According to r2SCAN meta-GGA, the triclinic AgZn<sub>3</sub>GaS<sub>5</sub> (011) surface (space group P1) has a surface energy of 0.38 J m⁻².
According to r2SCAN meta-GGA, LuY2CuO6 (space group Cmme) has an E<sub>f</sub> of -2.99 eV/atom.
According to r²SCAN+rVV10, tetragonal KIn<sub>4</sub>As<sub>3</sub>Se<sub>2</sub> (space group P-4m2) has a calculated density of 5.08 g/cm³, an energy relative to competing phases of 28 meV per atom and an atomization energy per atom of 3.24 eV/atom.
At the r2SCAN meta-GGA level, LaTmO2Te (space group I4mm) shows an E<sub>f</sub> of -3.27 eV/atom.